With DFT (PBE), we obtain for the neutral oxygen interstitial (O_i) in trigonal HfN2Nb [No. 156] (periodic cell with 36 atoms) an electronic DOS in a window of about ±0.4 eV centered on the Fermi energy of 0.297 states/eV per atom.
With DFT (PBE), we obtain for the (001) surface of MoGe [P213] (7.5 Å film) a mean nearest-neighbor separation of 2.528 Å, a film thickness (nucleus to nucleus) of 6.250 Å and a shortest interatomic distance d_min of 2.482 Å.
Calculations on a sheet of TiSSe [P3m1] (3 layers) with PBE+D3(BJ) yield a cleavage energy of 0.55 J m⁻².
Calculations on ThCr2Si2-type As2BaPd2 [No. 139] with DFT (PBE) (remark: doubtful: it includes the strain energy of another functional's geometry) yield a formation energy of -0.77 eV atom⁻¹.
Calculations on a 2D sheet of orthorhombic ordered GeS0.5Se0.5 [No. 26] (2L) with rev-vdW-DF2 (remark: doubtful) yield an electron affinity (EA) of 3.64 eV.
With DFT (PBEsol), we obtain for the (110) surface of Y2PtZn [P4/mmm] (5.0 Å film) (remark: doubtful: it includes the strain energy of another functional's geometry) a surface formation energy of 1.17 J m⁻².
Calculations on tetragonal Al3IrNiRh [No. 99] with DFT (PBE) yield a compression modulus of 193 GPa.
With PW91, we obtain for orthorhombic ordered PbZr0.5Ti0.5O3 [No. 25] (remark: doubtful: it includes the strain energy of another functional's geometry) a formation energy of -2.43 eV atom⁻¹.